Calculated properties

With r2SCAN+rVV10, we obtain for the reaction Ru(tmm)(CO)3 → Ru(tmm)(CO)2* + CO (Ru(tmm)(CO)3 = tricarbonyl(trimethylenemethane)ruthenium) at a full inhibitor layer of (dimethylamino)trimethylsilane (bound by SiMe3(NMe2) + H* → SiC3H9* + C2H7N; 2.0 per nm²), less one molecule per cell, on β-Si₃N₄(0001) with 6.0 OH/nm² and 6.0 NH/nm² (1.50 nm² cell) (remark: an unconfirmed saddle; the slab has a lower form) a reacting Ru-O distance at the transition state of 2.68 Å and a reacting Ru-C distance at the transition state of 2.64 Å.